Computed values

Crystal	Space group	Case	Theory	Remark	Result
Pd5Cu3	No. 193	-	rev-vdW-DF2	doubtful: it includes the strain energy of another functional's geometry	energy relative to the P4/mmm phase 130.6 meV per atom
Au2InO4	No. 88	-	DFT (r2SCAN)	-	mass density 10.97 g/cm³; mean nearest-neighbour distance 2.101 Å; lattice constant a 5.856 Å; unit-cell edge length c 10.12 Å; ⟨d_NN⟩ (Au site, 4-fold coordination) 2.086 Å
RbMgCuTe2	No. 119	+3% strain applied along the [110] axis	hybrid DFT (HSE06)	-	lattice constant a 4.471 Å; unit-cell edge length c 15.46 Å; mass density 4.608 g/cm³; mean nearest-neighbour distance 2.977 Å; distance from magnesium to the closest atom in its first coordination shell 2.768 Å; longest Mg bond length in the first coordination shell 3.230 Å
V7Rh	No. 229	-	BEEF-vdW	-	density of states within about 0.2 eV of the Fermi energy 1.302 states/eV per atom; Hill shear modulus 42.92 GPa; Young's modulus (Voigt–Reuss–Hill average) 120.1 GPa; elastic stiffness constant C11 309.6 GPa; elastic stiffness constant C12 142.8 GPa; elastic stiffness constant C44 26.57 GPa
Mg5OSe4	No. 71	-	evGW0@r2SCAN	-	calculated E_g (direct) 3.030 eV
SrAuO2	No. 65	-	DFT-PBEsol	-	Debye temperature from elastic constants 281.5 K
Nb6Cr2Sn	Imm2	+1.5% biaxial strain in the (001) plane	DFT-PBEsol	-	cell volume per atom 16.7 Å³ per atom
CuGeO3	R3c	-	DFT (r2SCAN)	-	reflectance (589 nm) 17.30 %; real part of the complex refractive index at 589 nm 2.277; extinction coefficient k at 589 nm 0.524; real part of the complex refractive index at 193 nm 1.908; extinction coefficient k at 193 nm 0.512